Calculated properties

At the DD-r2SCAN level, a La vacancy in A-La2O3 (net magnetization 0 μB (q = -1), 1 μB (q = -2), metastable geometry for q = -2) (remark: a lower electronic state was found; one charge is never the lowest (negative U); such values missed their lab check) shows a vertical emission energy for radiative electron capture at charge state -1 of 0.07 eV. According to DD-PBE0, oxygen vacancy in amorphous mixed In–Zn oxide, metal ratio In:Zn = 1:3 (structure 3, 153 atoms per cell) (remark: a learned potential made the glass; not checked against measurements) has a (+2/0) charge transition level below the conduction band minimum, between the most stable site of each charge state of -0.17 eV. According to transition-state theory on HSE06-D3(BJ)//r2SCAN+rVV10, the reaction Ru(C6H6)(chd) → Ru(C6H6)* + chd (Ru(C6H6)(chd) = (benzene)(1,3-cyclohexadiene)ruthenium) at a full inhibitor layer of acetic acid (bound by AcOH + NH2* → C2H3O2* + NH3; 4.3 per nm²), less one molecule per cell, on non-crystalline Si3N4 with 4.3 surface NH2 and 4.3 surface NH per square nanometer (A = 1.16 nm², P = 10 Pa) (remark: not checked against measurements; from a constrained structure, not a true saddle; its edge-sharing tetrahedra may be unusually reactive; one patch of a glass that a learned potential made; the constraint may raise the top; the slab has a lower form; with estimated vibrations) has a base-10 logarithm of the unimolecular rate constant from the adsorbed state in s⁻¹ at 250 °C of -20.2. According to ωB97X-D3(BJ), gaseous SiClI3⁻ (doublet, anion of: chlorotriiodosilane) has a Hirshfeld charge of the silicon atom of 0.09 e, a Hirshfeld charge of the chlorine atom of -0.21 e, a Hirshfeld q_min(I) of -0.33 e, a most positive Hirshfeld charge on a single I atom of -0.22 e, a Si Hirshfeld spin population of 0.34 and a Cl Hirshfeld spin population of 0.03. At the rev-vdW-DF2 level, the CHCF adsorbate on Ir(111) shows a ΔE_ZPE upon adsorption of 0.07 eV, a net Bader charge of the adsorbate of -0.35 e, an adsorption-induced work function change at a coverage of one adsorbate per 1.03 nm² of -0.17 eV and a largest harmonic frequency of the adsorbed species of 3049 1/cm. According to r2SCAN on HSE06 geometries, Fe on Ga's site next to a vacancy of N in wurtzite GaN (P63mc) (charge +1, spin 5/2, about Cs symmetry, nucleus: Ga with 4 N at 1.94 to 1.95 Å, 3.19 Å from the atom with the most spin, mean of 2 alike) has a spin-up minus spin-down electron count in the atom's Voronoi cell of 0.013 electrons. According to HSE06-D3(BJ)//r2SCAN+rVV10, the ligand transfer F* + AlCl(CH3)2 → CH3* + AlFCl(CH3), which hands CH3 to a top Hf atom (originally bonded to 6 F) on amorphous HfOF2 (1.39 nm² cell) (remark: r2SCAN+rVV10 missed its lab check on barriers; a higher saddle may lie on the way; a lower path may exist; one site of one small amorphous model; the barrier may be largely the molecule's release from another site) has an E_a from the adsorbed state of 1.34 eV, an E_TS − E_separated reactants of -0.66 eV, a reverse barrier height referenced to the adsorbed products of 1.40 eV and a largest cumulative energy rise from any state to a later one on the reaction and desorption pathway of 2.45 eV. At the r2SCAN+rVV10 level, the reaction [C2F3O2]* + HfCl4 → Cl* + [C2F3O2]HfCl3 at a full inhibitor layer of CF3COOH (bound by CF3COOH + OH* → C2O2F3* + H2O; 3.4 per nm²) on a-SiO2 slab with 4.1 surface OH per nm² (1.45 nm² surface unit cell) (remark: an unconfirmed saddle; one patch of a glass that a learned potential made; the slab has a lower form) shows an atoms-in-molecules (AIM) charge of the reacting Si atom at the transition state of 3.25 e, an atoms-in-molecules (AIM) charge of the reacting O atom at the transition state of -1.34 e, an atoms-in-molecules (AIM) charge of the reacting Hf atom at the transition state of 2.48 e and an atoms-in-molecules (AIM) charge of the reacting Cl atom at the transition state of -0.71 e. According to LAK on r2SCAN geometries, an O atom (bonded to 3 In; 3.26 Å from the defect) at an O vacancy holding two H (charge +2; as one H on metal and a hydroxyl; the missing O was bonded to 4 In; nearest metals In at 2.1 Å, In at 2.5 Å, In at 2.8 Å, In at 2.9 Å and In at 3.5 Å) in amorphous In2O3 (remark: such values missed their lab check; a learned potential made the glass) has a ¹⁷O QCC (C_Q) of 3.66 MHz. At the DFT-r2SCAN level, Se on O's site in beta-Ga2O3 (C2/m) (charge 0, on the O site with 3 Ga at 1.84 to 1.94 Å) (remark: such values missed their lab check, which had only other elements) shows a Ga 2p binding energy shift relative to defect-free bulk in the initial-state approximation (single atom 2.3 Å from the defect centre) of 0.41 eV, an initial-state Ga 2p core-level shift (CLS) in binding energy vs. pristine bulk, mean over 2 atoms 2.4 Å from the defect centre of 0.21 eV and an initial-state Ga 2p core-level shift (CLS) in binding energy vs. pristine bulk, mean over 2 atoms 2.9 Å from the defect centre of 0.02 eV. According to r2SCAN+rVV10, Ta(NMe2)5 adsorbed on hydroxylated bixbyite Y2O3(111), with 3.1 bridging OH per nm² (0.52 intact molecules per nm²) has a minimum N-Y distance between adsorbate N and surface Y of 2.69 angstrom, a minimum Ta-O distance between adsorbate Ta and surface O of 2.26 angstrom, a maximum change in Ta–N bond length upon adsorption of 0.216 angstrom, a maximum change in C–N bond length upon adsorption of 0.022 angstrom and a maximum change in C–H bond length upon adsorption of 0.010 angstrom. At the HSE06 on r2SCAN geometries level, indium-doped SiGe (F-43m) with a dopant concentration of 8.7×10²⁰ atoms/cm³ (3.7% of the silicon replaced) (ordered alloy phase, periodic dopants in the neutral charge state, undoped r2SCAN lattice vectors, spin-orbit effects omitted) (remark: this method missed its lab check) shows an optical effective mass of the valence-band holes of 0.333 mₑ and a Drude plasma frequency of 1.90 eV. According to one-shot HSE06 on r2SCAN+rVV10 orbitals and geometries, an isolated slab with 6 metal-atom layers built from bulk antipolar Pbca HfO2 in the (010) orientation (indexed using lattice parameters 10.0, 5.2 and 5.0 Å, applied biaxial strain of -1.5%, nothing adsorbed) (remark: not checked against measurements) has a surface energy per unit area (mean of both faces, relative to the equally strained crystal) of 1.86 J/m^2, an E − E_bulk(monoclinic P21/c, unstrained) of 554.2 meV per cation and an E_bulk(parent crystal, same strain) − E_bulk(monoclinic P21/c, unstrained) of 82.1 meV per cation. At the B2GP-PLYP-D3(BJ)//ωB97X-D3(BJ) level, the gas-phase ion-pair formation e⁻ + MoCpMe(CO) → MoCp(CO)⁺ + CH3⁻ + e⁻ (remark: not checked against measurements; a ground state's spin is unsure) shows a thermochemical threshold E_th(0 K) of 8.84 eV. At the PBEsol on rescaled r2SCAN geometries level, a free-standing 0.52 nm thick (100) film of TaAs (I41md) (3 atomic layers) shows a N(E_F) of 0.634 states/(eV atom). At the HSE06-D3(BJ)//r2SCAN+rVV10 level, the reaction C6H5S* + H* → PhSH at a full inhibitor layer of benzenethiol (bound by PhSH + OH* → C6H5S* + H2O; 2.7 per nm²) on a-Al2O3 slab with 7.2 surface OH per nm² (1.11 nm² surface unit cell) (remark: r2SCAN+rVV10 missed its lab check on layers' densities and losses; one patch of a glass that a learned potential made; other bonds change too; the reference surface relaxed to a lower form; the slab has a lower form) shows a ΔE_rxn to the separated products of 0.85 eV and a ΔE_des (gaseous product) of 0.88 eV. At the r2SCAN+rVV10//rev-vdW-DF2 level, loss of one Cl atom from adsorbed AlHCl to the surface, forming AlH* and Cl*, on Al-terminated Al3Ta(110) (remark: this method puts whole depositions too far uphill) shows a ΔE_rxn (species adsorbed separately) of 0.67 eV. At the DFT-HSE06 level, O on Se's site in free-standing monolayer PdSe2 (pentagonal) (remark: such values missed their lab check) shows a (0/-1) charge transition level above the VBM of 2.31 eV, a (0/-1) charge transition level below the CBM of -0.10 eV and an ε(0/-1) − E_vac of -3.66 eV. At the DFT-r2SCAN level, Pca2₁ HfO2 with 3.12% Ba on cation sites, compensated by vacancies on 1.56% of O sites (coherently strained (111) film, 0% biaxial, disorder represented by one Hf31BaO63 quasirandom cell, single ferroelectric domain, 1-axis long, 3-axis parallel to the fluorite-referenced polarization) (remark: not checked against measurements) shows an e33 piezoelectric coefficient of -1.31 C m⁻², an e31 piezoelectric coefficient of -1.86 C m⁻², an e32 piezoelectric coefficient of -1.62 C m⁻², an e15 piezoelectric coefficient of -0.32 C m⁻² and an e24 piezoelectric coefficient of 0.53 C m⁻². At the HSE06 on r2SCAN+rVV10 geometries level, layered hexagonal GaN alloyed with Lu (16.7% of the cation sublattice), flat layers imposed (ε_xx = ε_yy = +3% referred to the wurtzite phase's (0001) plane, one SQS realization, Ga40Lu8N48) (remark: not checked against measurements) shows a total energy difference with respect to the wurtzite-phase film of 332.6 meV per formula unit. At the RPBE on rescaled rev-vdW-DF2 geometries level, a single gallium atom substituted into the copper lattice 3.6 Å beneath the (100) face (remark: the same calculation in rev-vdW-DF2 missed its lab check on pure metals) shows a Ga-on-Cu defect formation energy E_f (chemical potentials: gas-phase GaH3 − 3/2 H2 for Ga, elemental solid for Cu) of -1.52 eV and an impurity segregation energy, E(this site) − E(same site type 5.4 Å deep) of 0.01 eV. According to r2SCAN-D4/SMD//B3LYP-D4, OH⁻ attack on a Si(OH)3-OSi(OH)3 cluster representing SiO2 with Si–O bond rupture in aqueous medium (3 extra explicit H2O, [etchant] = 1 M, associative pathway) (remark: this method missed its lab check; the change with temperature is unreliable) has a per-bond log10 TST rate (rate in s⁻¹) for 1 M etchant at T = 80 °C of 5.3. According to r2SCAN+rVV10//rev-vdW-DF2, the Mo(C2H4)F4 adsorbate on Mo(110) (remark: the same calculation in rev-vdW-DF2 missed its lab check; some starts fell apart, so it may be short-lived) has a formation energy referenced to solid Mo and gas-phase CH4, HF and H2 of -3.38 eV. According to r2SCAN on r2SCAN+rVV10 geometries, an O atom (in Cl2MoO; bonded to Mo, and to W of the surface) of the adsorbed product of the step MoO2Cl2 → MoOCl2* + O* on uncovered (110) face of tungsten (adsorption density 0.88 nm⁻²) (remark: the product may have lower forms) has a ground-state Bader charge of O of -1.03 e, an atoms-in-molecules (AIM) charge on O with the core vacancy present and its charge counted of -0.72 e and a ΔN_Bader of the adsorbate (core-hole state minus ground state, overestimates charge transfer) of 0.83. At the ωB97M-V/SMD//B3LYP-D4 with 12 explicit outer waters level, the [Ru(C2HO4)(H2O)5]²⁺ complex in water (octahedral, doublet, ligand bound by 1 carboxyl O, protonated at carboxyl O; ligand, in any protonation state: oxalate) (remark: a structure keeps a stray imaginary mode) shows a combined IAO charge of all outer-sphere H2O molecules of 0.90 e. According to r2SCAN-D4//ωB97X-D3(BJ), the gas-phase dissociative ionization e⁻ + TeMe(NHMe) → TeMe⁺ + NHMe + 2 e⁻ (remark: not checked against measurements) has a thermochemical threshold E_th(0 K) of 10.04 eV. At the ωB97M-V//ωB97X-D3(BJ) level, the product complex of the gas-phase reaction Si(CH3)2(N(CH3)2)2 + Si(NH2)4 → Si(CH3)2(NH2)(N(CH3)2) + Si(NH2)3(N(CH3)2) (singlet; second reactant: a molecular model of an amino group; surface modeled: silicon nitride) (remark: not checked against measurements) shows a relative enthalpy ΔH at 298 K (isolated reactants taken as zero) of -29.0 kJ/mol. According to ωB97M-V/SMD//B3LYP-D4, the aqueous cleavage of the Si-N bond of Si(NHSiH3)(OSiH3)(OH)-NHSiH3 (a cluster model of silicon oxynitride) by water (3 further explicit waters, in pure water, associative path) (remark: this method missed its lab check; ωB97M-V's Si-N barriers are far below those from measured etch rates) has a maximum Gibbs energy rise from the reactants or any minimum to a later transition state at 25 °C of 86.7 kJ/mol and a log10(k_Eyring/s⁻¹) per bond at 25 °C in pure water of -2.4. At the DFT-PBEsol level, Si at the coincidence interface of Cu(111) with Ta-terminated WC-type TaN(0001) (one solute atom per 0.66 nm², matched at 4:3 surface cells, rotated by 30°, TaN strained by -0.6% and -0.6%) (remark: not checked against measurements; an idealized interface, with no sites tried inside the TaN) shows a minimum segregation energy over all sites, relative to a substitutional site in bulk Cu (negative if bound) of -0.50 eV. At the PBEsol ΔSCF on r2SCAN+rVV10 geometries level, an S atom (in SH; bonded to H, and to Si of the surface) of reacted H2S (split into SH (on Si) and H (on Si)) on bare (010) surface of NiSi (space group Pnma, b < a and b < c) (adsorption density 0.89 nm⁻²) (remark: not checked against measurements; the thin slab distorts; the surface is metastable, as it has a lower form; other products may be lower) shows a S 2p3/2 binding energy shift relative to S bonded to 2 H in gas-phase H2S, with the work function of the adsorbate-free surface added of -3.37 eV. According to rev-vdW-DF2//r2SCAN+rVV10, the reaction H(g) → H(surface) on Ni(110) surface carrying 5.9 adsorbed hydrogen atoms per nm², with no termination before adsorption (surface unit cell of 0.68 nm²) (remark: r2SCAN+rVV10 missed its lab check; its electronic state is in doubt) has a mean energy change of the reaction on going from zero to this coverage of -2.87 eV. According to scalar-relativistic ωB97M-V, an isolated pair of neutral H and Sn atoms (lowest electronic state found, head-on collision, by centre-of-mass energy) (remark: not checked against measurements) has an apsis of the collision at 1 eV of 1.231 angstrom, an apsis of the collision at 3 eV of 1.149 angstrom, an apsis of the collision at 10 eV of 0.981 angstrom, an apsis of the collision at 30 eV of 0.767 angstrom, an apsis of the collision at 100 eV of 0.527 angstrom and an apsis of the collision at 300 eV of 0.3547 angstrom.